Computed values

Task: estimate the PBE0-D3(BJ)//ωB97X-D3(BJ) result for dissociative electron attachment to gas-phase GeH₃F yielding H⁻ and GeH₂F (remark: not checked against measurements).
Answer: thermochemical threshold energy at 0 K 2.85 eV